Calculated properties

Formula; Symmetry; System; Method; Remark; Result
gaseous SiH3(hfac); -; name: (hexafluoroacetylacetonato)silane; binary-encounter-Bethe (BEB) theory on G0W0 levels//ωB97X-D3(BJ); not checked against measurements; "total electron-impact ionization cross section at 12 eV 0.164 Å²; total electron-impact ionization cross section at 15 eV 1.05 Å²; total electron-impact ionization cross section at 20 eV 4.21 Å²; total electron-impact ionization cross section at 30 eV 10.9 Å²; total electron-impact ionization cross section at 50 eV 18.0 Å²; total electron-impact ionization cross section at 70 eV 20.6 Å²"
non-crystalline In-Zn oxide of metal composition In:Zn = 2:1; -; "In atom (bonded to 6 O; 2.67 Å from the defect) at interstitial H (charge +1; as a hydroxyl; nearest metals Zn at 2.4 Å, In at 2.6 Å, In at 2.7 Å, In at 2.7 Å and Zn at 3.0 Å)"; HSE06 on r2SCAN geometries; "such values missed their lab check, which had only other elements; a learned potential made the glass; includes a lasting rearrangement of the glass"; quadrupole coupling C_Q of ¹¹⁵In -137 MHz
dissociation of adsorbed Hf(NH)F₃ into adsorbed Hf(NH)F₂ and F on the Hf/N-terminated HfN(100) surface; -; -; harmonic transition-state theory on r2SCAN+rVV10//rev-vdW-DF2; the same calculation in rev-vdW-DF2 missed its lab check on barriers; "log10 of the forward rate constant in s⁻¹ (200 °C) -2.0; log10 of the forward rate constant in s⁻¹ (300 °C) 0.7; log10 of the forward rate constant in s⁻¹ (400 °C) 2.7; log10 of the backward rate constant in s⁻¹ (300 °C, per site at unit coverages) 6.1"
zinc-blende indium phosphide; -; (v(P) + C(P)) complex, charge 0, atom: P with 4 In at 2.53 to 2.59 Å, 4.2 Å from the defect; PBEsol ΔSCF on r2SCAN geometries; "such values missed their lab check, which had only other elements; one k-point can split like atoms by about 0.3 eV"; core-level P 2p binding-energy shift (relative to the perfect crystal) 0.12 eV
melt-quenched amorphous InGaZnO₄ (quench rate 270 K/ps); -; "Ga atom (neighbours O at 1.83, 1.85, 1.85 and 1.87 Å; nearest metal Ga at 3.02 Å; 2.35 Å from the defect) at interstitial H (charge +1; as a hydroxyl; nearest metals Ga at 2.4 Å, Zn at 2.5 Å, Ga at 3.2 Å, Ga at 3.3 Å and In at 3.4 Å)"; HSE06 ΔSCF on r2SCAN geometries; "not checked against measurements; a learned potential made the glass; without the cell's charged background, about 0.2 eV higher per unit of positive charge"; core-level Ga 2p binding-energy shift (relative to its element's mean in the defect-free film) 0.44 eV
gaseous RuCl2(CO)4; -; name: tetracarbonyldichlororuthenium; binary-encounter-Bethe (BEB) theory on G0W0 levels//ωB97X-D3(BJ); not checked against measurements; "total electron-impact ionization cross section at 10 eV 0.0452 Å²; total electron-impact ionization cross section at 12 eV 1.17 Å²; total electron-impact ionization cross section at 15 eV 3.83 Å²; total electron-impact ionization cross section at 20 eV 8.22 Å²; total electron-impact ionization cross section at 30 eV 15.7 Å²; total electron-impact ionization cross section at 50 eV 22.2 Å²"
interstitial H near the interface of pseudomorphic Si on Si0.75Ge0.25(001); -; in Si₀.₇₅Ge₀.₂₅, 2.7 Å from interface 1, bonds to 2 Si in charge state +1, to 1 Si in charge state -1; HISS; "one site in one model; a metastable level in HSE06; the same calculation in HSE06 missed its lab check"; "transition level above valence band of Si0.75Ge0.25 (+1/0) 0.96 eV; transition level above valence band of Si0.75Ge0.25 (0/-1) 0.70 eV"
non-crystalline In-Zn oxide of metal composition In:Zn = 1:1; -; O vacancy holding one H (charge +1); r2SCAN meta-GGA; "not checked against measurements; a learned potential made the glass; without the cell's charged background, about 0.2 eV higher per unit of positive charge; with the core hole its sign may differ; some sites aren't minima in HSE06; some sites include a lasting rearrangement of the glass"; "initial-state O 1s binding-energy shift (averaged over the O within 4 Å of the defect, relative to the same atoms without it, mean over 21 sites) 0.09 eV; initial-state O 1s binding-energy shift (averaged over the O within 4 Å of the defect, relative to the same atoms without it, lowest of 21 sites) -0.04 eV; initial-state O 1s binding-energy shift (averaged over the O within 4 Å of the defect, relative to the same atoms without it, highest of 21 sites) 0.19 eV"
zircon-type hafnium silicate; -; (v(O) + Al(Si)) complex, charge 0, Cs symmetry, atom: the defect's Al, with 3 O as neighbours; r2SCAN meta-GGA; -; "on-site force constant (stiffest axis, with all other atoms held) 40.3 eV/Å²; on-site force constant (middle axis, with all other atoms held) 25.6 eV/Å²; on-site force constant (softest axis, with all other atoms held) 11.6 eV/Å²"
a-In–Ga–Zn–O with cation ratio In:Ga:Zn = 1:2:1; -; Ga atom (bonded to 5 O at 1.89 to 2.11 Å), quenched, defect-free, sample ID 8; r2SCAN with semicore states; "such values missed their lab check; a learned potential made the glass"; quadrupole coupling C_Q of ⁷¹Ga -20.8 MHz
CH₃CH₂I* → C₂H₅* + I* on Ru(0001) at a DMBD precoverage of 1.3 nm⁻²; -; 1.59 nm² cell, dmbd: 2,3-dimethylbutadiene; RPBE//rev-vdW-DF2; "any barrier to entering the layer is left out; further bonds break past the saddle"; energy of the transition state relative to the gas-phase reactant -0.03 eV
a 3-atom Ir cluster on bare monoclinic WO3(001); -; unreacted with the surface; rev-vdW-DF2; the same calculation in r2SCAN+rVV10 missed its lab check; energy of the heaped or upright form less the flat-lying form 0.52 eV
non-crystalline Ga-Zn oxide of metal composition Ga:Zn = 5:1; -; "O atom (bonded to 3 Ga; to 2 Ga without the defect; 3.01 Å from the defect) at an O vacancy (charge 0; the missing O was bonded to 3 Ga; nearest metals Ga at 1.3 Å, Ga at 1.4 Å, Ga at 3.0 Å, Ga at 3.2 Å and Ga at 3.5 Å)"; r2SCAN meta-GGA; "such values missed their lab check; a learned potential made the glass; includes a lasting rearrangement of the glass"; "quadrupole coupling C_Q of ¹⁷O 6.09 MHz; field-gradient asymmetry η 0.50"
gaseous MoCl5(NHtBu); -; name: (tert-butylamido)pentachloromolybdenum; G0W0@ωB97X-D3(BJ)//ωB97X-D3(BJ); not checked against measurements; "binding energy of occupied level 13 (counted from the highest, with levels of like energy grouped) 14.2 eV; binding energy of occupied level 14 (counted from the highest, with levels of like energy grouped) 14.2 eV; binding energy of occupied level 15 (counted from the highest, with levels of like energy grouped) 14.4 eV; binding energy of occupied level 16 (counted from the highest, with levels of like energy grouped) 14.6 eV; binding energy of occupied level 17 (counted from the highest, with levels of like energy grouped) 15.5 eV; binding energy of occupied level 18 (counted from the highest, with levels of like energy grouped) 16.1 eV"
H₂O₂-induced Si–C bond oxidation in aqueous medium for a cluster mimicking low-k SiOC:H (Si(OH)F₂-CH₃); -; explicit solvation by 3 extra waters, 1 molar etchant, oxidation in more than one elementary step; LC-ωPBE-D3(BJ)/SMD//B3LYP-D4; "this method missed its lab check; the change with temperature is unreliable"; log10 of the Eyring rate per bond in s⁻¹ (80 °C, 1 mol/L of etchant) -13.6
inward diffusion of N at the Al-terminated γ-TiAl(110) surface; -; indices of the four-atom cell, the most weakly bound atom of an adsorbed layer of 4.4 N atoms/nm² (3 per cell), with the others left on the surface, from its most stable site up to 2.15 Å deep to that 2.15 to 5 Å deep; rev-vdW-DF2 + harmonic transition-state theory; "not checked against measurements; the shallow and deep sites lie at nearly one depth"; "log10 of the rate constant in s⁻¹ (200 °C) -9.5; log10 of the rate constant in s⁻¹ (300 °C) -5.6; log10 of the rate constant in s⁻¹ (400 °C) -2.8"
CH₃OH* dissociation to CH₂OH* and H* on Rh(111) with 1.9 preadsorbed methylcyclopentadienyl groups per nm²; -; in-plane cell area 1.57 nm²; optB88-vdW//rev-vdW-DF2; not checked against measurements; reaction energy (each species adsorbed separately) -0.02 eV
gas-phase dissociation MnCp(CO)(SMe2) → MnCp(CO) + Me2S; -; -; B2GP-PLYP-D3(BJ)//ωB97X-D3(BJ); "not checked against measurements; spin-contaminated"; bond dissociation energy at 0 K 0.81 eV
wurtzite gallium nitride; -; (v(Ga) + P(N)) complex, net spin moment: 1 μB for charge -2, 0 μB for charge -3; HISS; "the same atoms are lower as another defect; such values missed their lab check"; "relaxation energy (charge -2, from the geometry of charge -3) 0.55 eV; Huang Rhys factor (charge -2, from the geometry of charge -3) 14; effective phonon energy (charge -2, along the -2/-3 configuration coordinate) 32 meV; relaxation energy (charge -3, from the geometry of charge -2) 0.57 eV; Huang Rhys factor (charge -3, from the geometry of charge -2) 15; effective phonon energy (charge -3, along the -2/-3 configuration coordinate) 32 meV"
reaction HF* → F* + H* on Si-terminated MnP-type RhSi(011) (axes b < a < c) precovered with 10.1 F per nm²; -; in-plane cell area 1.58 nm²; optB88-vdW//rev-vdW-DF2; "the same calculation in rev-vdW-DF2 missed its lab check on clean surfaces' barriers; the surface itself rearranges; the layer rearranges into a lower form than its reference; the layer has a lower arrangement that the search missed; counts from the reactant's rearranged layer; the top may be too high, as its layer is in a higher form than the reactant's; may include a further rebuilding of the surface"; activation barrier from the adsorbed reactant 0.49 eV
non-crystalline In-Ga oxide of metal composition In:Ga = 2:1; -; "O atom (bonded to 3 In and 1 Ga; 3.89 Å from the defect) at interstitial H (charge +1; as a hydroxyl; nearest metals Ga at 2.2 Å, Ga at 2.5 Å, In at 2.7 Å, In at 2.8 Å and Ga at 2.8 Å)"; r2SCAN meta-GGA; "not checked against measurements; a learned potential made the glass; without the cell's charged background, about 0.2 eV higher per unit of positive charge; with the core hole its sign may differ"; "initial-state O 1s binding-energy shift (relative to its element's mean in the defect-free film) 0.22 eV; initial-state O 1s binding-energy shift (relative to the same atom without the defect) 0.05 eV"
quartz (silica); P3₂21, trigonal; (Hᵢ + S(O)) complex, overall spin moment 1 μB when the defect charge is +2, 0 μB when it is +1, metastable arrangement when it is +1; DD-r2SCAN; "the same atoms are lower as another defect; the pair isn't bound at some charges"; "transition level above valence band (+2/+1) 1.90 eV; transition level below conduction band (+2/+1) 8.68 eV"
Ni(acac)2 adsorbed on Ni/Si-terminated NiSi(111) precovered with 2.6 N(CH3)2 per nm²; -; 1.54 nm² cell, acac: acetylacetonate; r2SCAN+rVV10//rev-vdW-DF2; "the same calculation in rev-vdW-DF2 missed its lab check on clean surfaces; the layer rearranges into a higher form than its reference, and a lower one may exist; an adsorbed state may be short-lived"; "adsorption energy (negative if bound) -1.30 eV; change in adsorption energy from the clean surface (positive if weaker) 1.56 eV"
CuAu-I GaAlAs₂; -; Siᵢ, chemically ordered alloy, elemental reservoirs (Δμi = 0 for all species); HSE06 hybrid DFT; "a lower state may be missing; not checked against measurements"; formation energy with Fermi level at valence band top (charge -2) 7.45 eV